With HSE06, we obtain for tetragonal MgScZr2N (P4/mmm) a mean density of states in a window of roughly ±0.2 eV centred on E_F of 0.356 states/eV per atom.
Calculations on rhombohedral LaCoAl4Ge2 (R-3m) with PBEsol yield a mean density of states in a window of roughly ±0.2 eV centred on E_F of 0.382 states/eV per atom, a Hill shear modulus of 49.39 GPa, a polycrystalline Young's modulus (Hill) of 125.3 GPa, an elastic constant C11 of 156.0 GPa, an elastic constant C12 of 59.11 GPa and an elastic constant C13 of 56.21 GPa.
With r2SCAN, we obtain for trigonal ZrAg5O3 (P31m) a mean density of states in a window of roughly ±0.2 eV centred on E_F of 0.145 states/eV per atom, a Hill shear modulus of 11.56 GPa, a polycrystalline Young's modulus (Hill) of 33.16 GPa, an elastic constant C11 of 102.8 GPa, an elastic constant C12 of 71.74 GPa and an elastic constant C13 of 67.85 GPa.
With PBEsol, we obtain for tetragonal SrCuZnGa2 (I-4m2) (in the SrAuZnGa2 lattice) a mean density of states in a window of roughly ±0.2 eV centred on E_F of 0.465 states/eV per atom, a free-carrier plasma energy averaged over all directions of 5.672 eV, a ħω_p,ab of 5.528 eV, a Drude plasma frequency for light polarized along c of 5.950 eV, a direction-averaged ρλ of 11.78 10⁻¹⁶ Ω m² and a basal-plane resistivity scaling figure of merit (ρ_0λ) of 11.42 10⁻¹⁶ Ω m².
With r²SCAN+D3(BJ), we obtain for trigonal Zr3S4Te2 (P3m1) (-3% (0001) biaxial strain) a mean density of states in a window of roughly ±0.2 eV centred on E_F of 0.258 states/eV per atom, a strain energy E_s of 20.53 meV atom⁻¹ and a mean biaxial stress (tension positive) of -4.246 GPa.
Calculations on tetragonal ZrAgGa2 (P4/mmm) (at a pressure of 4.5 GPa) with vdW-DF3-opt1 yield a mean density of states in a window of roughly ±0.2 eV centred on E_F of 0.350 states/eV per atom and an average Fermi velocity of 6.341 10⁵ m/s.
Calculations on orthorhombic ZrMoN (Pmn21) with HSE06 yield a mean density of states in a window of roughly ±0.2 eV centred on E_F of 0.440 states/eV per atom.
With r2SCAN, we obtain for tetragonal AuCuSn (I4/mmm) a mean density of states in a window of roughly ±0.2 eV centred on E_F of 0.277 states/eV per atom.
With HSE06, we obtain for MgPb2Sn2Se5 (R3m) (on the lattice of MgCd2Sn2Se5) a mean density of states in a window of roughly ±0.2 eV centred on E_F of 0.018 states/eV per atom.
With PBEsol, we obtain for rhombohedral ordered In0.6Al0.4P0.8Sb0.2 (R3m) (+4.5% (0001) biaxial strain) a mean density of states in a window of roughly ±0.2 eV centred on E_F of 0.035 states/eV per atom, a strain energy E_s of 37.68 meV atom⁻¹ and a mean biaxial stress (tension positive) of 5.118 GPa.
With HSE06, we obtain for tetragonal VTiRh6 (P4/mmm) a mean density of states in a window of roughly ±0.2 eV centred on E_F of 0.406 states/eV per atom.
With LDA (VWN), we obtain for MgScAuCu (F-43m) (on the lattice of MgScIrCu) a mean density of states in a window of roughly ±0.2 eV centred on E_F of 0.540 states/eV per atom and an average Fermi velocity of 5.994 10⁵ m/s.
Calculations on tetragonal Ba3MgAg2 (P4/mmm) with HSE06 yield a mean density of states in a window of roughly ±0.2 eV centred on E_F of 0.903 states/eV per atom, a Hill shear modulus of 11.99 GPa, a polycrystalline Young's modulus (Hill) of 29.69 GPa, an elastic constant C11 of 34.31 GPa, an elastic constant C12 of 10.84 GPa and an elastic constant C13 of 11.54 GPa.
Calculations on Zr3NiO (Cmcm) (+2% biaxial strain in the (001) plane, other dimensions held) with optB88-vdW yield a mean density of states in a window of roughly ±0.2 eV centred on E_F of 0.748 states/eV per atom.
Calculations on cubic BaSrMgIn (F-43m) with HSE06 yield a mean density of states in a window of roughly ±0.2 eV centred on E_F of 0.709 states/eV per atom and an average Fermi velocity of 4.807 10⁵ m/s.
Calculations on ScRuZn2 (I4/mmm) (on the lattice of YRuZn2) with r2SCAN yield a mean density of states in a window of roughly ±0.2 eV centred on E_F of 0.429 states/eV per atom, an average Fermi velocity of 5.710 10⁵ m/s, a free-carrier plasma energy averaged over all directions of 4.798 eV, a ħω_p,ab of 5.227 eV, a Drude plasma frequency for light polarized along c of 3.799 eV and a direction-averaged ρλ of 12.88 10⁻¹⁶ Ω m².
With PBEsol, we obtain for tetragonal Ta3V2 (I4/mmm) a mean density of states in a window of roughly ±0.2 eV centred on E_F of 1.580 states/eV per atom, a Hill shear modulus of 52.26 GPa, a polycrystalline Young's modulus (Hill) of 144.3 GPa, an elastic constant C11 of 285.4 GPa, an elastic constant C12 of 155.8 GPa and an elastic constant C13 of 160.9 GPa.
With optB86b-vdW, we obtain for rhombohedral ZrNb3C3 (R3m) (at a pressure of 4.5 GPa) (remark: doubtful: the average over energy may be far from the value at the Fermi level itself, and can even change the other way) a mean density of states in a window of roughly ±0.2 eV centred on E_F of 0.628 states/eV per atom.
Calculations on tetragonal MnTlSn (I4mm) with TASK yield a mean density of states in a window of roughly ±0.2 eV centred on E_F of 0.556 states/eV per atom, an average Fermi velocity of 7.250 10⁵ m/s, a spin polarization around the Fermi energy of -24.99 % and a largest single-site spin moment (m_max) of 4.167 μB.
Calculations on trigonal BaMgZn2Ga2 (P-3m1) with PBEsol+D3(BJ) yield a mean density of states in a window of roughly ±0.2 eV centred on E_F of 0.423 states/eV per atom.
With r2SCAN, we obtain for zinc-blende CoN a mean density of states in a window of roughly ±0.2 eV centred on E_F of 0.719 states/eV per atom and an average Fermi velocity of 4.973 10⁵ m/s.
Calculations on Ti2SnC (R3m) (on the lattice of Ti2GaC) with LDA yield a mean density of states in a window of roughly ±0.2 eV centred on E_F of 0.416 states/eV per atom and an average Fermi velocity of 4.602 10⁵ m/s.
With r2SCAN, we obtain for tetragonal Y2HfGa5 (I4mm) a mean density of states in a window of roughly ±0.2 eV centred on E_F of 0.419 states/eV per atom.
With HSE06, we obtain for orthorhombic Pt2Al (Cmc21) (in the Ni2Al lattice) a mean density of states in a window of roughly ±0.2 eV centred on E_F of 0.318 states/eV per atom.
With r2SCAN, we obtain for Pd2B (P63/mmc) a mean density of states in a window of roughly ±0.2 eV centred on E_F of 0.522 states/eV per atom.
With PBEsol, we obtain for GaZn2Ge (R3m) a mean density of states in a window of roughly ±0.2 eV centred on E_F of 0.357 states/eV per atom, an average Fermi velocity of 11.31 10⁵ m/s, an elastic constant C11 of 81.86 GPa, an elastic constant C12 of 63.51 GPa, an elastic constant C13 of 57.71 GPa and an elastic constant C33 of 82.87 GPa.
Calculations on orthorhombic NiAgAl (Cmcm) with r2SCAN (remark: doubtful: it relaxed to a cell whose proportions differ from the given one's by over 8%) yield a mean density of states in a window of roughly ±0.2 eV centred on E_F of 0.373 states/eV per atom, a Hill shear modulus of 39.25 GPa, a polycrystalline Young's modulus (Hill) of 103.4 GPa, a VRH Poisson's ratio of 0.318, a longitudinal sound speed in the polycrystalline material of 4.439 km s⁻¹ and a shear sound speed (polycrystalline) of 2.295 km s⁻¹.
With HSE12s+SOC, we obtain for MoCu (P21/m) (on the lattice of MoAg) a mean density of states in a window of roughly ±0.2 eV centred on E_F of 0.436 states/eV per atom.
With WC, we obtain for monoclinic ordered Sc2P0.5As0.5Bi (P2/m) (shear strain of +5.4% between the [010] and [001] directions) a mean density of states in a window of roughly ±0.2 eV centred on E_F of 0.297 states/eV per atom.
With HSE06, we obtain for hexagonal RhB (P63/mmc) a mean density of states in a window of roughly ±0.2 eV centred on E_F of 0.093 states/eV per atom.
With r2SCAN, we obtain for cubic Ag2Sb (Fm-3m) a mean density of states in a window of roughly ±0.2 eV centred on E_F of 0.385 states/eV per atom and an average Fermi velocity of 9.132 10⁵ m/s.
Calculations on V4AuGa (Cmmm) with LDA yield a mean density of states in a window of roughly ±0.2 eV centred on E_F of 1.230 states/eV per atom.